DFT results

Task: estimate the PBEsol result for the (001) face of BaIr4Ge6 in #121 (4.5 Å slab).
Answer: work function Φ 4.81 eV

Task: estimate the MS0 result for the (110) face of HfTiAuCu in #99 (11.6 Å slab).
Answer: work function Φ 4.41 eV

Q: What does r2SCAN give for the (100) surface of MgPt2In in I4/mmm (6.2 Å film)?
A: The work function Φ is 4.17 eV.

Q: What does r2SCAN+D4 give for the (11-20) surface of Ba2AuCu in R3m (4.5 Å film)?
A: The work function Φ is 2.66 eV.

Q: What does WC give for the (0001) face of Ti3Mo2 in #166 (18.3 Å slab)?
A: The work function Φ is 3.18 eV.

Q: What does HSE06 give for the (101) face of PdNiSn4 in #123 (11.0 Å slab)?
A: The work function Φ is 4.32 eV.

Q: What does PBEsol give for the (001) surface of Ta4WC5 in I4/mmm (11.0 Å film) (remark: doubtful)?
A: The work function Φ is 3.61 eV.

Q: What does r2SCAN give for the (100) face of Rb3NiO2 in #136 (12.5 Å slab)?
A: The work function Φ is 2.12 eV.

Q: What does HISS give for the (10-10) surface of Hf3IrAu2Al3 in P-62m (11.6 Å film)?
A: The work function Φ is 3.70 eV.

Q: What does HSE06 give for a (100)-oriented slab of Rb2NaMnF6 (roughly 12 Å in thickness, outermost F sites occupied by H)?
A: The work function Φ is 4.41 eV.

Task: estimate the PBEsol result for the (11-20) face of Zr4SiC2P in #187 (8.4 Å slab).
Answer: work function Φ 3.15 eV

Q: What does r2SCAN give for the (110) surface of WPt2Cu in P4/mmm (3.9 Å film)?
A: The work function Φ is 5.06 eV.

Task: estimate the LDA result for the (001) face of Pd2Ni in #139 (21.8 Å slab).
Answer: work function Φ 5.46 eV

Task: estimate the r2SCAN+D3(BJ) result for a sheet of NiTe in R3m (1 layer) (remark: doubtful).
Answer: work function Φ 4.75 eV

Q: What does HSEsol give for the (010) surface of CaMg5Cu2 in Immm (4.1 Å film)?
A: The work function Φ is 3.14 eV.

Task: estimate the PBEsol+SOC result for the (001) face of Ni8Al in #139 (3.5 Å slab).
Answer: work function Φ 5.02 eV

Q: What does HSE06 give for the (100) face of LaCuCoP2 in #119 (3.9 Å slab)?
A: The work function Φ is 4.04 eV.

Task: estimate the LDA result for a (101)-oriented slab of Ta4PtNi (with a thickness of about 8 Å).
Answer: work function Φ 4.14 eV

Task: estimate the LDA result for a (001)-oriented slab of TiTaSn (roughly 7 Å in thickness, outermost Sn sites occupied by Al).
Answer: work function Φ 4.09 eV

Task: estimate the LDA result for the (0001) face of TaSn2 in #180 (12.3 Å slab).
Answer: work function Φ 4.47 eV

Q: What does r2SCAN give for the (100) face of Hf2NiZnN in #129 (6.8 Å slab)?
A: The work function Φ is 3.76 eV.

Task: estimate the r2SCAN+SOC result for the (110) face of PtCu2Al in #216 (8.4 Å slab).
Answer: work function Φ 4.92 eV

Q: What does mTASK give for the (010) face of ZrTa5C6 in #65 (20.1 Å slab)?
A: The work function Φ is 2.68 eV.

Task: estimate the r2SCAN result for the (110) surface of TaMn4Al3 in P4/mmm (4.2 Å film).
Answer: work function Φ 4.61 eV

Task: estimate the BEEF-vdW result for the (010) face of MoRuGe4 in #11 (7.0 Å slab).
Answer: work function Φ 4.72 eV

Q: What does TM give for the (100) face of LaAuN in #129 (7.3 Å slab)?
A: The work function Φ is 3.02 eV.

Q: What does r2SCAN give for the (10-10) face of Zr6CO2 in #162 (4.9 Å slab)?
A: The work function Φ is 3.14 eV.

Q: What does PBEsol give for the (010) face of Nb2IrPdSi2 in #26 (7.3 Å slab)?
A: The work function Φ is 4.57 eV.

Q: What does r2SCAN give for the (110) face of Hf2PdAu3 in #99 (4.9 Å slab)?
A: The work function Φ is 4.53 eV.

Task: estimate the r2SCAN result for a (100)-oriented slab of ZrVSb (~8 Å thick, indexed on the ordered crystal's axes) (remark: doubtful: the cells may be in different spin or electronic states, so their differences needn't come from the stated change).
Answer: work function Φ 4.21 eV

Q: What does r2SCAN+D3(BJ) give for a 2D sheet of HfSbSe4 in #12 (1-layer slab) (remark: doubtful)?
A: The work function Φ is 5.72 eV.

Task: estimate the LDA result for a (001)-oriented slab of Ca2PtAs2 (≈10-Å-thick layer with the outermost As substituted by P, indices in the ordered crystal's lattice basis).
Answer: work function Φ 4.29 eV